formula, case, functional, remark, result
amorphous In-Ga-Zn-O (In:Ga:Zn = 2:1:3), "O atom (bonded to 4 Zn; to 1 In and 3 Zn without the defect; 2.17 Å from the defect) at an O vacancy (charge +2; the missing O was bonded to 1 In and 3 Zn; nearest metals Zn at 1.9 Å, Zn at 2.1 Å, In at 2.5 Å, Zn at 2.6 Å and Zn at 3.1 Å)", r²SCAN, such values missed their lab check; a learned potential made the glass, C_Q(¹⁷O) 3.19 MHz; EFG tensor asymmetry 0.67
amorphous Ga-Zn oxide (Ga:Zn = 1:1), "O atom (bonded to 2 Ga and 2 Zn at 1.85 to 2.08 Å), defect-free, quenched sample 4", HSE06 on r2SCAN geometries, such values missed their lab check; a learned potential made the glass, C_Q(¹⁷O) 2.15 MHz
amorphous GaZnO_x (Ga/Zn = 2/1), "O atom (bonded to 2 Ga and 1 Zn at 1.85 to 2.05 Å), defect-free quenched configuration #3", r²SCAN, "such values missed their lab check; a learned potential made the glass; the sign means little, as η is near 1", C_Q(¹⁷O) -4.75 MHz; EFG tensor asymmetry 0.91
amorphous InZnO_x (In/Zn = 5/1), "O atom (bonded to 3 In and 2 Zn at 2.09 to 2.61 Å), defect-free quenched configuration #3", r²SCAN, such values missed their lab check; a learned potential made the glass, C_Q(¹⁷O) 2.05 MHz; EFG tensor asymmetry 0.39
amorphous In-Ga-Zn-O (In:Ga:Zn = 10:1:1), "O atom (bonded to 4 In; 2.35 Å from the defect) at interstitial H (charge -1; as a hydroxyl; nearest metals In at 2.4 Å, In at 2.5 Å, In at 2.7 Å, In at 2.9 Å and Ga at 3.2 Å)", LAK on r2SCAN geometries, "such values missed their lab check; a learned potential made the glass; it may ionize in a larger cell; metals trap two of the electrons, and in HSE06 such forms are almost never as stable as charge +1; includes a lasting rearrangement of the glass", C_Q(¹⁷O) 1.71 MHz
amorphous In-Ga-Zn-O (In:Ga:Zn = 2:1:2), "O atom (bonded to 2 In and 1 Ga; 3.53 Å from the defect) at an O vacancy (charge +2; the missing O was bonded to 1 In and 3 Zn; nearest metals Zn at 1.9 Å, Zn at 2.4 Å, Zn at 2.4 Å, In at 2.6 Å and Zn at 3.1 Å)", HSE06 on r2SCAN geometries, such values missed their lab check; a learned potential made the glass, C_Q(¹⁷O) 5.51 MHz
amorphous Ga2O3, "O atom (bonded to 3 Ga; 2.96 Å from the defect) at an O vacancy with one H 3.0 Å away (charge -1; as H on metal; the missing O was bonded to 3 Ga; the metals nearest to the vacant site are Ga at 1.5 Å, Ga at 1.8 Å, Ga at 2.3 Å, Ga at 3.2 Å and Ga at 3.5 Å)", LAK on r2SCAN geometries, such values missed their lab check; a learned potential made the glass; metals trap two of the electrons, C_Q(¹⁷O) 5.57 MHz
amorphous InZnO_x (In/Zn = 1/5), "O atom (bonded to 3 Zn; to 4 Zn without the defect; 1.56 Å from the defect) at interstitial H (charge +1; as a hydroxyl; nearest metals Zn at 2.4 Å, Zn at 2.5 Å, Zn at 2.5 Å, Zn at 2.6 Å and In at 2.7 Å)", r²SCAN, "such values missed their lab check; a learned potential made the glass; the sign means little, as η is near 1", C_Q(¹⁷O) -3.15 MHz; EFG tensor asymmetry 0.97
low-density a-InGaZnO4 model with ρ = 5.53 g·cm⁻³, "O atom (bonded to 2 In and 1 Ga; 2.68 Å from the defect) at interstitial H (charge +1; as a hydroxyl; nearest metals In at 2.7 Å, In at 2.8 Å, In at 3.0 Å, Ga at 3.2 Å and Ga at 3.3 Å)", LAK on r2SCAN geometries, such values missed their lab check; a learned potential made the glass; includes a lasting rearrangement of the glass, C_Q(¹⁷O) 4.37 MHz
amorphous In-Ga-Zn oxide (In:Ga:Zn = 1:4:1), "O atom (bonded to 1 In and 2 Ga; 3.49 Å from the defect) at an O vacancy (charge 0; the missing O was bonded to 3 Ga; nearest metals Ga at 1.4 Å, Ga at 1.7 Å, Ga at 2.4 Å, Ga at 3.5 Å and In at 3.6 Å)", HSE06 on r2SCAN geometries, such values missed their lab check; a learned potential made the glass, C_Q(¹⁷O) 4.19 MHz
amorphous In-Ga-Zn-O (In:Ga:Zn = 5:1:3), "O atom (bonded to 3 In and 1 Zn at 2.00 to 2.42 Å), defect-free quenched configuration #6", HSE06 on r2SCAN geometries, such values missed their lab check; a learned potential made the glass, C_Q(¹⁷O) 2.68 MHz
amorphous In-Ga-Zn-O (In:Ga:Zn = 1:3:2), "O atom (bonded to 1 In and 2 Ga; 3.75 Å from the defect) at an O vacancy (charge +2; the missing O was bonded to 1 In and 2 Ga; nearest metals In at 2.2 Å, Ga at 2.4 Å, Ga at 2.8 Å, Ga at 2.9 Å and Zn at 3.0 Å)", LAK on r2SCAN geometries, such values missed their lab check; a learned potential made the glass, C_Q(¹⁷O) 5.08 MHz
amorphous In-Zn oxide (In:Zn = 2:1), "O atom (bonded to 3 In and 1 Zn; 3.20 Å from the defect) at an O vacancy holding two H (charge 0; as two H on metals; the missing O was bonded to 2 In and 2 Zn; nearest metals Zn at 2.1 Å, In at 2.3 Å, In at 2.5 Å, In at 3.0 Å and Zn at 3.3 Å)", LAK on r2SCAN geometries, such values missed their lab check; a learned potential made the glass; includes a lasting rearrangement of the glass, C_Q(¹⁷O) 2.62 MHz
amorphous In-Ga-Zn oxide (In:Ga:Zn = 1:2:1), "O atom (bonded to 1 In, 1 Ga and 1 Zn; 3.11 Å from the defect) at an O vacancy (charge 0; the missing O was bonded to 2 In and 1 Ga; nearest metals Zn at 1.5 Å, Ga at 1.8 Å, In at 2.2 Å, In at 2.4 Å and In at 3.7 Å)", r²SCAN, such values missed their lab check; a learned potential made the glass, C_Q(¹⁷O) 5.48 MHz; EFG tensor asymmetry 0.10
amorphous InZnO_x (In/Zn = 1/2), "O atom (bonded to 1 In and 3 Zn; 3.00 Å from the defect) at an O vacancy holding two H (charge +2; as one H on metal and a hydroxyl; the missing O was bonded to 1 In and 3 Zn; nearest metals Zn at 1.9 Å, Zn at 2.0 Å, In at 2.2 Å, Zn at 2.2 Å and Zn at 2.8 Å)", LAK on r2SCAN geometries, such values missed their lab check; a learned potential made the glass, C_Q(¹⁷O) -3.61 MHz
amorphous In-Ga oxide (In:Ga = 3:1), "O atom (bonded to 2 In and 2 Ga at 1.83 to 2.37 Å), defect-free, quenched sample 5", r²SCAN, "such values missed their lab check; a learned potential made the glass; the sign means little, as η is near 1", C_Q(¹⁷O) -2.91 MHz; EFG tensor asymmetry 0.93
amorphous In-Ga-Zn oxide (In:Ga:Zn = 5:1:6), "O atom (bonded to 3 In at 2.07 to 2.08 Å), defect-free, quenched sample 5", HSE06 on r2SCAN geometries, such values missed their lab check; a learned potential made the glass, C_Q(¹⁷O) 5.10 MHz
amorphous InGaO_x (In/Ga = 2/1), "O atom (bonded to 1 In and 2 Ga at 1.82 to 2.08 Å), defect-free quenched configuration #7", HSE06 on r2SCAN geometries, such values missed their lab check; a learned potential made the glass, C_Q(¹⁷O) 6.24 MHz
amorphous GaZnO_x (Ga/Zn = 5/1), "O atom (bonded to 3 Ga; 2.84 Å from the defect) at interstitial H (charge +1; as a hydroxyl; nearest metals Ga at 2.3 Å, Ga at 2.4 Å, Ga at 2.5 Å, Ga at 2.6 Å and Ga at 3.4 Å)", LAK on r2SCAN geometries, such values missed their lab check; a learned potential made the glass; includes a lasting rearrangement of the glass, C_Q(¹⁷O) 5.52 MHz
amorphous In-Ga-Zn oxide (In:Ga:Zn = 4:1:1), "O atom (bonded to 2 In, 1 Ga and 1 Zn at 2.00 to 2.24 Å), defect-free, quenched sample 6", HSE06 on r2SCAN geometries, such values missed their lab check; a learned potential made the glass, C_Q(¹⁷O) -3.35 MHz
amorphous In-Ga-Zn-O (In:Ga:Zn = 3:1:1), "O atom (bonded to 2 In and 1 Zn; 3.52 Å from the defect) at an O vacancy holding one H (charge -1; as H on metal; the missing O was bonded to 2 In and 2 Zn; nearest metals Zn at 1.8 Å, Zn at 1.9 Å, In at 2.1 Å, In at 2.6 Å and Zn at 3.7 Å)", LAK on r2SCAN geometries, "such values missed their lab check; a learned potential made the glass; it may ionize in a larger cell; metals trap two of the electrons, and in HSE06 such forms are almost never as stable as charge +1", C_Q(¹⁷O) 4.07 MHz
amorphous In-Ga-Zn oxide (In:Ga:Zn = 1:3:6), "O atom (bonded to 2 Ga and 1 Zn; 2.91 Å from the defect) at an O vacancy (charge +2; the missing O was bonded to 2 Ga and 1 Zn; nearest metals Ga at 2.0 Å, Zn at 2.5 Å, Zn at 3.1 Å, Ga at 3.2 Å and Zn at 3.4 Å)", HSE06 on r2SCAN geometries, such values missed their lab check; a learned potential made the glass; includes a lasting rearrangement of the glass, C_Q(¹⁷O) -3.93 MHz
amorphous In2O3, "O atom (bonded to 3 In; 2.57 Å from the defect) at an O vacancy holding two H (charge 0; as two H on metals; the missing O was bonded to 4 In; nearest metals In at 2.0 Å, In at 2.2 Å, In at 2.3 Å, In at 2.4 Å and In at 3.3 Å)", r²SCAN, such values missed their lab check; a learned potential made the glass, C_Q(¹⁷O) 5.87 MHz; EFG tensor asymmetry 0.22
amorphous In-Ga-Zn-O (In:Ga:Zn = 1:1:4), "O atom (bonded to 1 In and 3 Zn; 3.49 Å from the defect) at interstitial H (charge -1; as a hydroxyl; nearest metals Zn at 2.3 Å, Zn at 2.5 Å, Zn at 2.5 Å, Zn at 2.6 Å and Ga at 2.9 Å)", LAK on r2SCAN geometries, "such values missed their lab check; a learned potential made the glass; it may ionize in a larger cell; metals trap two of the electrons, and in HSE06 such forms are almost never as stable as charge +1; includes a lasting rearrangement of the glass", C_Q(¹⁷O) 1.79 MHz
amorphous Ga-Zn oxide (Ga:Zn = 1:5), "O atom (bonded to 1 Ga and 3 Zn; 3.58 Å from the defect) at interstitial H (charge -1; as H on metal; nearest metals Zn at 1.6 Å, Zn at 1.8 Å, Zn at 3.0 Å, Zn at 3.0 Å and Zn at 3.2 Å)", LAK on r2SCAN geometries, such values missed their lab check; a learned potential made the glass; usually not the lowest form at this charge, C_Q(¹⁷O) 2.51 MHz
amorphous In-Ga-Zn oxide (In:Ga:Zn = 3:1:2), "O atom (bonded to 2 In and 1 Zn; 2.75 Å from the defect) at interstitial H (charge -1; as H on metal; nearest metals Zn at 1.7 Å, In at 1.8 Å, In at 2.8 Å, In at 2.8 Å and Ga at 3.4 Å)", LAK on r2SCAN geometries, such values missed their lab check; a learned potential made the glass; usually not the lowest form at this charge, C_Q(¹⁷O) 4.07 MHz
amorphous InGaO_x (In/Ga = 1/5), "O atom (bonded to 1 In and 2 Ga; to 2 In and 2 Ga without the defect; 3.80 Å from the defect) at an O vacancy (charge +2; the missing O was bonded to 1 In and 2 Ga; nearest metals Ga at 2.1 Å, Ga at 2.4 Å, In at 2.5 Å, Ga at 3.6 Å and Ga at 3.6 Å)", r²SCAN, "such values missed their lab check; a learned potential made the glass; includes a lasting rearrangement of the glass; the sign means little, as η is near 1", C_Q(¹⁷O) -3.84 MHz; EFG tensor asymmetry 0.92
amorphous In-Ga oxide (In:Ga = 1:2), "O atom (bonded to 1 In and 3 Ga at 1.88 to 2.33 Å), defect-free, quenched sample 3", HSE06 on r2SCAN geometries, such values missed their lab check; a learned potential made the glass, C_Q(¹⁷O) 2.04 MHz
amorphous In-Ga-Zn-O (In:Ga:Zn = 2:3:1), "O atom (bonded to 2 Ga and 2 Zn; to 1 In, 2 Ga and 1 Zn without the defect; 3.68 Å from the defect) at an O vacancy holding one H (charge -1; as H on metal; the missing O was bonded to 2 In, 1 Ga and 1 Zn; nearest metals In at 1.7 Å, Zn at 2.2 Å, Ga at 2.3 Å, In at 3.1 Å and Ga at 3.4 Å)", r²SCAN, "such values missed their lab check; a learned potential made the glass; it may ionize in a larger cell; metals trap two of the electrons, and in HSE06 such forms are almost never as stable as charge +1; the sign means little, as η is near 1", C_Q(¹⁷O) 2.72 MHz; EFG tensor asymmetry 1
amorphous InZnO_x (In/Zn = 1/3), "O atom (bonded to 4 Zn; 3.13 Å from the defect) at an O vacancy with one H 4.1 Å away (charge -1; as H on metal; the missing O was bonded to 1 In and 3 Zn; the metals nearest to the vacant site are In at 1.4 Å, Zn at 1.8 Å, Zn at 2.1 Å, Zn at 2.7 Å and Zn at 3.3 Å)", LAK on r2SCAN geometries, "such values missed their lab check; a learned potential made the glass; it may ionize in a larger cell; metals trap two of the electrons, and in HSE06 such forms are almost never as stable as charge +1", C_Q(¹⁷O) -2.14 MHz
amorphous GaZnO_x (Ga/Zn = 1/2), "O atom (bonded to 1 Ga and 2 Zn at 1.79 to 1.93 Å), defect-free quenched configuration #6", r²SCAN, such values missed their lab check; a learned potential made the glass, C_Q(¹⁷O) 4.62 MHz; EFG tensor asymmetry 0.56
amorphous In-Ga oxide (In:Ga = 1:1), "O atom (bonded to 4 In and 1 Ga; 3.23 Å from the defect) at an O vacancy holding one H (charge -1; as H on metal; the missing O was bonded to 1 In and 2 Ga; nearest metals Ga at 1.6 Å, Ga at 1.6 Å, In at 2.3 Å, In at 3.4 Å and Ga at 3.6 Å)", r²SCAN, "such values missed their lab check; a learned potential made the glass; metals trap two of the electrons, and in HSE06 such forms are almost never as stable as charge +1; the sign means little, as η is near 1", C_Q(¹⁷O) 1.96 MHz; EFG tensor asymmetry 0.94